Simulation summary

Task: estimate the MACE-MPA-0 (machine-learned potential) result for 1T-WTe2 (remark: doubtful: it includes the strain energy of another functional's geometry).
Answer: energy of formation 0.05 eV/atom
In experiments on WTe2 (Pmn21), the formation enthalpy is -38 kJ/mol (single crystal, 298.15 K, fluorine combustion calorimetry).

Q: What does SevenNet-l3i5+D3(BJ) (machine-learned potential) give for PbSrHf2O6 (space group Fm-3m)?
A: The energy of formation is -3.03 eV/atom.

Task: estimate the LDA result for ScPb2TaS6 (space group Fm-3m) (remark: doubtful: it includes the strain energy of another functional's geometry).
Answer: energy of formation -0.97 eV/atom

Q: What does SevenNet-l3i5 (machine-learned potential) give for rhombohedral Ga3AlO6 (space group R3)?
A: The energy of formation is -2.11 eV/atom.

Task: estimate the PBE+D3(BJ) result for tetragonal HgInAlTe4 (space group I-4) (remark: doubtful: it includes the strain energy of another functional's geometry).
Answer: energy of formation -0.28 eV/atom

Q: What does r2SCAN+SOC give for YSc2AlN4 (space group R3m) (remark: doubtful: it includes the strain energy of another functional's geometry)?
A: The energy of formation is -1.82 eV/atom.

Task: estimate the MACE-MPA-0 (machine-learned potential) result for InBPSb (space group Pmm2).
Answer: energy of formation 0.10 eV/atom

Q: What does PBEsol give for monoclinic SnSiO4 (space group P21/c)?
A: The energy of formation is -2.21 eV/atom.

Q: What does PBEsol give for tetragonal BaTi2SnO6 (space group P4/mmm)?
A: The energy of formation is -2.79 eV/atom.

Task: estimate the PBE+D3(BJ) result for monoclinic ZrSnSe4 (space group P2/m).
Answer: energy of formation -0.79 eV/atom

Q: What does PBE give for monoclinic WGeSiO6 (space group P2)?
A: The energy of formation is -2.00 eV/atom.

Q: What does LDA give for cubic Ag2AuSn (space group Fm-3m) (remark: doubtful: it includes the strain energy of another functional's geometry)?
A: The energy of formation is 0.07 eV/atom.

Q: What does r2SCAN give for Al2NP (space group P-6m2) (remark: doubtful: it includes the strain energy of another functional's geometry)?
A: The energy of formation is -0.04 eV/atom.

Task: estimate the MS2 result for CsMn2P2 (space group I4/mmm) (remark: doubtful: it includes the strain energy of another functional's geometry).
Answer: energy of formation -0.45 eV/atom

Task: estimate the PET-OMat-S (machine-learned potential) result for tetragonal Sm2AuAgSb4 (space group P-4m2) (remark: not the ground state).
Answer: energy of formation -0.68 eV/atom

Task: estimate the r2SCAN result for CSi7 (space group P-43m) (remark: doubtful: it includes the strain energy of another functional's geometry).
Answer: energy of formation 0.17 eV/atom

Task: estimate the r2SCAN result for YHg (space group Fm-3m).
Answer: energy of formation -0.37 eV/atom

Q: What does PET-OMat-S (machine-learned potential) give for tetragonal K2Cd2Cl3I3 (space group P-4m2)?
A: The energy of formation is -1.27 eV/atom.

Q: What does LDA give for orthorhombic MoWN2 (space group Pmm2)?
A: The energy of formation is -0.65 eV/atom.

Q: What does PBE give for Pb2FeTeO6 (space group Fm-3m) (remark: doubtful: it includes the strain energy of another functional's geometry)?
A: The energy of formation is -0.95 eV/atom.

Task: estimate the PBEsol+D3(BJ) result for Na2ZnO2 (space group Ibam) (remark: doubtful: it includes the strain energy of another functional's geometry).
Answer: energy of formation -1.41 eV/atom
When Na2ZnO2 (phase not stated) is measured, the formation enthalpy is -188 kcal/mol (298 K).

Task: estimate the PET-OMAD-S (machine-learned potential) result for In2GaP3 (space group P3m1).
Answer: energy of formation -0.24 eV/atom

Task: estimate the PBE result for 10H-ZnS (space group P63mc) (initial space group P63mc, form 1).
Answer: energy of formation -0.82 eV/atom
Experimentally, ZnS (zinc blende, F-43m) has a formation enthalpy of -49.2 kcal/mol (298 K).

Task: estimate the PBEsol result for orthorhombic Cs2Sn2Cl5Br (space group Cmmm).
Answer: energy of formation -1.48 eV/atom

Task: estimate the r2SCAN+rVV10 result for LaGd3O6 (space group P3m1) (remark: doubtful: it includes the strain energy of another functional's geometry).
Answer: energy of formation -3.73 eV/atom

Q: What does MACE-MPA-0 (machine-learned potential) give for orthorhombic Al3Hf2C2N3 (space group Imm2)?
A: The energy of formation is -0.90 eV/atom.

Task: estimate the r2SCAN result for MgB2Ge2 (space group Pnnm).
Answer: energy of formation 0.29 eV/atom

Q: What does PBEsol give for trigonal SnGe4C (space group P3m1)?
A: The energy of formation is 0.53 eV/atom.

Q: What does PET-OMat-S+D3(BJ) (machine-learned potential) give for monoclinic YSc2N3 (space group C2/m)?
A: The energy of formation is -2.02 eV/atom.

Task: estimate the optB88-vdW result for hexagonal AlBN2 (space group P-6m2).
Answer: energy of formation -0.64 eV/atom

Q: What does PBE give for trigonal InAlN2 (space group P3m1)?
A: The energy of formation is -0.53 eV/atom.

Q: What does PBEsol give for FeCo2 (space group P-3m1)?
A: The energy of formation is 0.05 eV/atom.